Simulation summary

Task: estimate the G0W0@ωB97X-D3(BJ)//ωB97X-D3(BJ) result for gaseous WF5(NEtMe) (name: (ethylmethylamido)pentafluorotungsten) (remark: not checked against measurements).
Answer: binding energy of occupied level 7, counted from the highest, with levels of like energy grouped 14.7 eV, binding energy of occupied level 8, counted from the highest, with levels of like energy grouped 14.8 eV, binding energy of occupied level 9, counted from the highest, with levels of like energy grouped 15.0 eV, binding energy of occupied level 10, counted from the highest, with levels of like energy grouped 15.1 eV, binding energy of occupied level 11, counted from the highest, with levels of like energy grouped 15.4 eV and binding energy of occupied level 12, counted from the highest, with levels of like energy grouped 15.6 eV

Q: What does G0W0@ωB97X-D3(BJ)//ωB97X-D3(BJ) give for gaseous GeMeBr3 (name: tribromo(methyl)germane) (remark: not checked against measurements)?
A: The binding energy of occupied level 7, counted from the highest, with levels of like energy grouped is 23.5 eV, the binding energy of occupied level 8, counted from the highest, with levels of like energy grouped is 24.2 eV and the binding energy of occupied level 9, counted from the highest, with levels of like energy grouped is 25.2 eV.

Q: What does G0W0@ωB97X-D3(BJ)//ωB97X-D3(BJ) give for gaseous YCl2(SH) (name: dichloro(sulfanyl)yttrium) (remark: not checked against measurements)?
A: The binding energy of occupied level 7, counted from the highest, with levels of like energy grouped is 14.0 eV, the binding energy of occupied level 8, counted from the highest, with levels of like energy grouped is 21.8 eV, the binding energy of occupied level 9, counted from the highest, with levels of like energy grouped is 24.1 eV and the binding energy of occupied level 10, counted from the highest, with levels of like energy grouped is 34.0 eV.

Q: What does G0W0@ωB97X-D3(BJ)//ωB97X-D3(BJ) give for gaseous GeH3(OSiMe3) (name: (trimethylsiloxy)germane)?
A: The binding energy of occupied level 7, counted from the highest, with levels of like energy grouped is 14.0 eV, the binding energy of occupied level 8, counted from the highest, with levels of like energy grouped is 14.5 eV, the binding energy of occupied level 9, counted from the highest, with levels of like energy grouped is 14.7 eV, the binding energy of occupied level 10, counted from the highest, with levels of like energy grouped is 16.0 eV and the binding energy of occupied level 11, counted from the highest, with levels of like energy grouped is 19.0 eV.

Q: What does G0W0@ωB97X-D3(BJ)//ωB97X-D3(BJ) give for gaseous Si(nPr)Cl2 (name: dichloro(propyl)silicon) (remark: not checked against measurements)?
A: The binding energy of occupied level 7, counted from the highest, with levels of like energy grouped is 12.6 eV, the binding energy of occupied level 8, counted from the highest, with levels of like energy grouped is 12.7 eV, the binding energy of occupied level 9, counted from the highest, with levels of like energy grouped is 13.1 eV, the binding energy of occupied level 10, counted from the highest, with levels of like energy grouped is 13.7 eV, the binding energy of occupied level 11, counted from the highest, with levels of like energy grouped is 14.2 eV and the binding energy of occupied level 12, counted from the highest, with levels of like energy grouped is 14.4 eV.

Q: What does G0W0@ωB97X-D3(BJ)//ωB97X-D3(BJ) give for gaseous B(NH2)2 (name: diamidoboron) (remark: not checked against measurements)?
A: The binding energy of occupied level 7, counted from the highest, with levels of like energy grouped is 17.9 eV, the binding energy of occupied level 8, counted from the highest, with levels of like energy grouped is 26.8 eV and the binding energy of occupied level 9, counted from the highest, with levels of like energy grouped is 27.6 eV.

Task: estimate the G0W0@ωB97X-D3(BJ)//ωB97X-D3(BJ) result for gaseous IMe (name: 1,3-dimethylimidazol-2-ylidene).
Answer: binding energy of occupied level 7, counted from the highest, with levels of like energy grouped 14.6 eV, binding energy of occupied level 8, counted from the highest, with levels of like energy grouped 15.0 eV, binding energy of occupied level 9, counted from the highest, with levels of like energy grouped 15.4 eV, binding energy of occupied level 10, counted from the highest, with levels of like energy grouped 15.7 eV, binding energy of occupied level 11, counted from the highest, with levels of like energy grouped 15.9 eV and binding energy of occupied level 12, counted from the highest, with levels of like energy grouped 17.4 eV

Task: estimate the G0W0@ωB97X-D3(BJ)//ωB97X-D3(BJ) result for gaseous SiMe2(nBu) (name: butyldimethylsilicon) (remark: not checked against measurements).
Answer: binding energy of occupied level 7, counted from the highest, with levels of like energy grouped 13.0 eV, binding energy of occupied level 8, counted from the highest, with levels of like energy grouped 13.7 eV, binding energy of occupied level 9, counted from the highest, with levels of like energy grouped 14.0 eV, binding energy of occupied level 10, counted from the highest, with levels of like energy grouped 14.3 eV, binding energy of occupied level 11, counted from the highest, with levels of like energy grouped 14.8 eV and binding energy of occupied level 12, counted from the highest, with levels of like energy grouped 15.0 eV

Q: What does G0W0@ωB97X-D3(BJ)//ωB97X-D3(BJ) give for gaseous V(OMe)4 (name: tetramethoxovanadium) (remark: not checked against measurements)?
A: The binding energy of occupied level 7, counted from the highest, with levels of like energy grouped is 14.7 eV, the binding energy of occupied level 8, counted from the highest, with levels of like energy grouped is 14.9 eV, the binding energy of occupied level 9, counted from the highest, with levels of like energy grouped is 15.1 eV, the binding energy of occupied level 10, counted from the highest, with levels of like energy grouped is 15.4 eV, the binding energy of occupied level 11, counted from the highest, with levels of like energy grouped is 15.4 eV and the binding energy of occupied level 12, counted from the highest, with levels of like energy grouped is 15.5 eV.

Task: estimate the G0W0@ωB97X-D3(BJ)//ωB97X-D3(BJ) result for gaseous Mo(CO)(CNMe) (name: carbonyl(methyl isocyanide)molybdenum) (remark: not checked against measurements; a ground state's spin is unsure).
Answer: binding energy of occupied level 7, counted from the highest, with levels of like energy grouped 11.8 eV, binding energy of occupied level 8, counted from the highest, with levels of like energy grouped 12.1 eV, binding energy of occupied level 9, counted from the highest, with levels of like energy grouped 12.9 eV, binding energy of occupied level 10, counted from the highest, with levels of like energy grouped 13.4 eV, binding energy of occupied level 11, counted from the highest, with levels of like energy grouped 14.2 eV and binding energy of occupied level 12, counted from the highest, with levels of like energy grouped 15.6 eV

Q: What does G0W0@ωB97X-D3(BJ)//ωB97X-D3(BJ) give for gaseous ReO2(NMe2) (name: (dimethylamido)dioxorhenium) (remark: not checked against measurements)?
A: The binding energy of occupied level 7, counted from the highest, with levels of like energy grouped is 13.8 eV, the binding energy of occupied level 8, counted from the highest, with levels of like energy grouped is 13.8 eV, the binding energy of occupied level 9, counted from the highest, with levels of like energy grouped is 14.6 eV, the binding energy of occupied level 10, counted from the highest, with levels of like energy grouped is 14.8 eV, the binding energy of occupied level 11, counted from the highest, with levels of like energy grouped is 15.3 eV and the binding energy of occupied level 12, counted from the highest, with levels of like energy grouped is 16.8 eV.

Q: What does G0W0@ωB97X-D3(BJ)//ωB97X-D3(BJ) give for gaseous SiH2Me (name: dihydrido(methyl)silicon) (remark: not checked against measurements)?
A: The binding energy of occupied level 7, counted from the highest, with levels of like energy grouped is 22.9 eV.

Q: What does G0W0@ωB97X-D3(BJ)//ωB97X-D3(BJ) give for gaseous Rh(PF3) (name: (trifluorophosphine)rhodium) (remark: not checked against measurements)?
A: The binding energy of occupied level 7, counted from the highest, with levels of like energy grouped is 13.3 eV, the binding energy of occupied level 8, counted from the highest, with levels of like energy grouped is 15.2 eV, the binding energy of occupied level 9, counted from the highest, with levels of like energy grouped is 15.7 eV, the binding energy of occupied level 10, counted from the highest, with levels of like energy grouped is 16.8 eV, the binding energy of occupied level 11, counted from the highest, with levels of like energy grouped is 18.0 eV and the binding energy of occupied level 12, counted from the highest, with levels of like energy grouped is 18.8 eV.

Q: What does G0W0@ωB97X-D3(BJ)//ωB97X-D3(BJ) give for gaseous TiHCl3 (name: trichlorohydridotitanium) (remark: not checked against measurements)?
A: The binding energy of occupied level 7, counted from the highest, with levels of like energy grouped is 14.1 eV and the binding energy of occupied level 8, counted from the highest, with levels of like energy grouped is 25.0 eV.

Q: What does G0W0@ωB97X-D3(BJ)//ωB97X-D3(BJ) give for gaseous VO(NH2)2 (name: diamidooxovanadium) (remark: not checked against measurements)?
A: The binding energy of occupied level 7, counted from the highest, with levels of like energy grouped is 13.6 eV, the binding energy of occupied level 8, counted from the highest, with levels of like energy grouped is 13.9 eV, the binding energy of occupied level 9, counted from the highest, with levels of like energy grouped is 14.0 eV, the binding energy of occupied level 10, counted from the highest, with levels of like energy grouped is 16.6 eV, the binding energy of occupied level 11, counted from the highest, with levels of like energy grouped is 26.2 eV and the binding energy of occupied level 12, counted from the highest, with levels of like energy grouped is 27.4 eV.

Q: What does G0W0@ωB97X-D3(BJ)//ωB97X-D3(BJ) give for gaseous C2F3 (name: trifluorovinyl radical) (remark: not checked against measurements)?
A: The binding energy of occupied level 7, counted from the highest, with levels of like energy grouped is 17.8 eV, the binding energy of occupied level 8, counted from the highest, with levels of like energy grouped is 18.2 eV, the binding energy of occupied level 9, counted from the highest, with levels of like energy grouped is 18.9 eV, the binding energy of occupied level 10, counted from the highest, with levels of like energy grouped is 20.2 eV, the binding energy of occupied level 11, counted from the highest, with levels of like energy grouped is 20.7 eV and the binding energy of occupied level 12, counted from the highest, with levels of like energy grouped is 22.1 eV.

Task: estimate the G0W0@ωB97X-D3(BJ)//ωB97X-D3(BJ) result for gaseous TeH (name: tellurium monohydride) (remark: not checked against measurements).
Answer: binding energy of occupied level 7, counted from the highest, with levels of like energy grouped 20.7 eV

Q: What does G0W0@ωB97X-D3(BJ)//ωB97X-D3(BJ) give for gaseous Ir(Me-amd)(C2H4)2 (name: (N,N'-dimethylacetamidinato)bis(ethylene)iridium) (remark: not checked against measurements)?
A: The binding energy of occupied level 7, counted from the highest, with levels of like energy grouped is 9.9 eV, the binding energy of occupied level 8, counted from the highest, with levels of like energy grouped is 11.6 eV, the binding energy of occupied level 9, counted from the highest, with levels of like energy grouped is 11.8 eV, the binding energy of occupied level 10, counted from the highest, with levels of like energy grouped is 12.0 eV, the binding energy of occupied level 11, counted from the highest, with levels of like energy grouped is 12.6 eV and the binding energy of occupied level 12, counted from the highest, with levels of like energy grouped is 13.6 eV.

Q: What does G0W0@ωB97X-D3(BJ)//ωB97X-D3(BJ) give for gaseous WF5 (name: tungsten pentafluoride) (remark: not checked against measurements)?
A: The binding energy of occupied level 7, counted from the highest, with levels of like energy grouped is 17.6 eV, the binding energy of occupied level 8, counted from the highest, with levels of like energy grouped is 18.1 eV, the binding energy of occupied level 9, counted from the highest, with levels of like energy grouped is 18.1 eV, the binding energy of occupied level 10, counted from the highest, with levels of like energy grouped is 18.6 eV, the binding energy of occupied level 11, counted from the highest, with levels of like energy grouped is 19.0 eV and the binding energy of occupied level 12, counted from the highest, with levels of like energy grouped is 36.1 eV.

Q: What does G0W0@ωB97X-D3(BJ)//ωB97X-D3(BJ) give for gaseous Ir(hfac)(CO)2 (name: dicarbonyl(hexafluoroacetylacetonato)iridium) (remark: not checked against measurements)?
A: The binding energy of occupied level 7, counted from the highest, with levels of like energy grouped is 13.1 eV, the binding energy of occupied level 8, counted from the highest, with levels of like energy grouped is 14.8 eV, the binding energy of occupied level 9, counted from the highest, with levels of like energy grouped is 15.2 eV, the binding energy of occupied level 10, counted from the highest, with levels of like energy grouped is 15.3 eV, the binding energy of occupied level 11, counted from the highest, with levels of like energy grouped is 15.7 eV and the binding energy of occupied level 12, counted from the highest, with levels of like energy grouped is 16.1 eV.

Task: estimate the G0W0@ωB97X-D3(BJ)//ωB97X-D3(BJ) result for gaseous Pt(PF3)2 (name: bis(trifluorophosphine)platinum) (remark: not checked against measurements).
Answer: binding energy of occupied level 7, counted from the highest, with levels of like energy grouped 16.1 eV, binding energy of occupied level 8, counted from the highest, with levels of like energy grouped 16.6 eV, binding energy of occupied level 9, counted from the highest, with levels of like energy grouped 17.7 eV, binding energy of occupied level 10, counted from the highest, with levels of like energy grouped 18.9 eV, binding energy of occupied level 11, counted from the highest, with levels of like energy grouped 19.1 eV and binding energy of occupied level 12, counted from the highest, with levels of like energy grouped 19.7 eV

Task: estimate the G0W0@ωB97X-D3(BJ)//ωB97X-D3(BJ) result for gaseous Bi(SiH3) (name: (silyl)bismuth) (remark: not checked against measurements).
Answer: binding energy of occupied level 7, counted from the highest, with levels of like energy grouped 18.3 eV and binding energy of occupied level 8, counted from the highest, with levels of like energy grouped 19.2 eV

Task: estimate the G0W0@ωB97X-D3(BJ)//ωB97X-D3(BJ) result for gaseous WMe6 (name: hexamethyltungsten) (remark: not checked against measurements).
Answer: binding energy of occupied level 7, counted from the highest, with levels of like energy grouped 13.9 eV, binding energy of occupied level 8, counted from the highest, with levels of like energy grouped 14.6 eV, binding energy of occupied level 9, counted from the highest, with levels of like energy grouped 15.2 eV, binding energy of occupied level 10, counted from the highest, with levels of like energy grouped 21.0 eV, binding energy of occupied level 11, counted from the highest, with levels of like energy grouped 21.7 eV and binding energy of occupied level 12, counted from the highest, with levels of like energy grouped 22.5 eV

Q: What does G0W0@ωB97X-D3(BJ)//ωB97X-D3(BJ) give for gaseous Ge(SMe)4 (name: tetrakis(methanethiolato)germane)?
A: The binding energy of occupied level 7, counted from the highest, with levels of like energy grouped is 13.6 eV, the binding energy of occupied level 8, counted from the highest, with levels of like energy grouped is 14.3 eV, the binding energy of occupied level 9, counted from the highest, with levels of like energy grouped is 14.7 eV, the binding energy of occupied level 10, counted from the highest, with levels of like energy grouped is 15.0 eV, the binding energy of occupied level 11, counted from the highest, with levels of like energy grouped is 15.3 eV and the binding energy of occupied level 12, counted from the highest, with levels of like energy grouped is 16.4 eV.

Q: What does G0W0@ωB97X-D3(BJ)//ωB97X-D3(BJ) give for gaseous TaF4(OH) (name: tetrafluoro(hydroxo)tantalum) (remark: not checked against measurements)?
A: The binding energy of occupied level 7, counted from the highest, with levels of like energy grouped is 16.8 eV, the binding energy of occupied level 8, counted from the highest, with levels of like energy grouped is 17.2 eV, the binding energy of occupied level 9, counted from the highest, with levels of like energy grouped is 17.7 eV, the binding energy of occupied level 10, counted from the highest, with levels of like energy grouped is 19.0 eV, the binding energy of occupied level 11, counted from the highest, with levels of like energy grouped is 32.3 eV and the binding energy of occupied level 12, counted from the highest, with levels of like energy grouped is 36.0 eV.

Task: estimate the G0W0@ωB97X-D3(BJ)//ωB97X-D3(BJ) result for gaseous ZrF4(CO) (name: carbonyltetrafluorozirconium) (remark: not checked against measurements).
Answer: binding energy of occupied level 7, counted from the highest, with levels of like energy grouped 21.0 eV, binding energy of occupied level 8, counted from the highest, with levels of like energy grouped 35.2 eV, binding energy of occupied level 9, counted from the highest, with levels of like energy grouped 36.3 eV and binding energy of occupied level 10, counted from the highest, with levels of like energy grouped 37.0 eV

Q: What does G0W0@ωB97X-D3(BJ)//ωB97X-D3(BJ) give for gaseous PBr2 (name: phosphorus dibromide) (remark: not checked against measurements)?
A: The binding energy of occupied level 7, counted from the highest, with levels of like energy grouped is 13.9 eV, the binding energy of occupied level 8, counted from the highest, with levels of like energy grouped is 18.4 eV, the binding energy of occupied level 9, counted from the highest, with levels of like energy grouped is 19.3 eV, the binding energy of occupied level 10, counted from the highest, with levels of like energy grouped is 24.6 eV and the binding energy of occupied level 11, counted from the highest, with levels of like energy grouped is 25.6 eV.